Simulation summary

## MoS2/MoS2/WS2 trilayer (bottom to top) with AbA CaC AcA stacking, stacking written from the bottom layer up, anion sites capitalized, lattice mismatch fully accommodated by strain
r2SCAN+rVV10 results
remark: not checked against measurements
share of the conduction band minimum on layer 2 from the bottom: 100 %
share of the conduction band minimum on layer 3 from the bottom: 0.00 %